With PBEsol, we obtain for the (100) facet of CaBe2Ge2-type SrPd2Sb2 (11.6 Å film) a density of states within about 0.2 eV of the Fermi energy of 0.490 states/eV per atom. Calculations on the neutral selenium self-interstitial in In3SbSe2 in I4/mmm, No. 139 (30-atom cell) with r²SCAN+SOC yield a density of states within about 0.4 eV of the Fermi energy of 0.302 states/eV per atom. As measured, KTaO3 (Pm-3m) has a band gap of 3.5 eV (n-type). With HSE06, we obtain for cubic KTaO3 a calculated widest band gap in the vicinity of the Fermi level of 3.502 eV and a calculated E_gap (HOMO-LUMO) of 3.502 eV. Calculations on the (110) facet of rock salt InAs in Fm-3m, No. 225 (4.0 Å film) with PBEsol yield a density of states within about 0.2 eV of the Fermi energy of 0.386 states/eV per atom. With r2SCAN, we obtain for iridium at the rhodium position (site 2 of 2) in La8Rh5Ag in I-4, No. 82 (1 in 10) a density of states within about 0.4 eV of the Fermi energy of 0.602 states/eV per atom. Calculations on the (110) facet of NaO in Cmce, No. 64 (8.6 Å film) with r2SCAN yield a calculated lowest direct bandgap of 2.550 eV. Calculations on the (11-20) surface of TiSi2C3 in P3m1 (4.7 Å film) with r²SCAN+rVV10 yield a WF of 4.6 eV. Calculations on a (010) film of Cu5Sb (about 8 Å thick) with HSE06 yield a calculated band gap of 0.0 eV. Calculations on ZrTi3Mo4Ge4 in Pm, No. 6 with PET-OMat-S (machine-learned potential) yield a Voigt–Reuss–Hill shear modulus of 91.56 GPa, an E_Hill of 232.5 GPa, an ω_max(Γ) of the simulation cell of 318.1 cm-1, an energy of mixing ΔE_mix (reference states: ZrMoGe and TiMoGe, both in space group Pnma) of 8.265 meV per atom, a polycrystalline Poisson's ratio ν (Hill average) of 0.270 and a polycrystalline P-wave velocity of 6.154 km s⁻¹. Calculations on RbLiH2Cl4 in I222, No. 23 with r2SCAN yield a bulk modulus K of 15 GPa. Calculations on the (110) facet of NiTaO4 in I41md, No. 109 (9.3 Å film) with HSE06 yield a total magnetic moment per atom of 0.2 μB per atom. Calculations on the (100) facet of Li2TlMnBr6 in P-1, No. 2 (10.4 Å film) with HSE06 (remark: doubtful: the cells may differ in a second way, such as a distortion that only some of them made, so their differences needn't come from the stated change) yield an electron affinity of 6.2 eV. With HSE06, we obtain for a neutral bismuth-on-sodium antisite defect (site 1 of 2) in Na2BiInSe4 in P2/m, No. 10 (32-atom cell) (remark: doubtful) a calculated E_gap (HOMO-LUMO) of 0.139 eV. With r²SCAN+SOC, we obtain for the (001) facet of ScIrGa2 in P21/m, No. 11 (9.6 Å film) a surface energy γ of 1.2 J/m2. With PBEsol, we obtain for the (11-20) facet of Ge3Si6C in R3m, No. 160 (5.6 Å film) (remark: doubtful: the cells may differ in a second way, such as a distortion that only some of them made, so their differences needn't come from the stated change) a WF of 4.8 eV. With rVV10, we obtain for a sheet of ErSCl in Pmmn, No. 59 (2 layers) a VBM depth below vacuum of 6.8 eV. Calculations on LaYAgZn in P4mm with r2SCAN yield an E_f of -0.3 eV atom⁻¹. With HSE06, we obtain for the (010) facet of orthorhombic Ti3Sn (10.4 Å film) a calculated band gap of 0.0 eV. Calculations on Mg2InN in R-3m, No. 166 with SOGGA (remark: doubtful) yield a density of states within about 0.4 eV of the Fermi energy of 0.238 states/eV per atom. Calculations on the (110) surface of Ti5Ru4Rh in P4/mmm (4.3 Å film) with HSE12 yield a WF of 4.4 eV. Calculations on the (0001) facet of Sc4Pt2Ag in R-3m, No. 166 (14.8 Å film) with r2SCAN yield a calculated band gap of 0.0 eV. Calculations on a neutral Si interstitial in La2Ru5Si4 in Fmmm (33-atom cell) with optB88-vdW (remark: doubtful: the average over energy may be far from the value at the Fermi level itself, and can even change the other way) yield a density of states within about 0.4 eV of the Fermi energy of 0.364 states/eV per atom. Calculations on Rb4Na2BiAs in C2/m, No. 12 with r2SCAN yield a bulk modulus K of 14 GPa. Calculations on RbHoS2 in R-3m, No. 166 with r2SCAN (remark: not the ground state) yield a max. atomic spin moment m_s of 3.961 Bohr magnetons.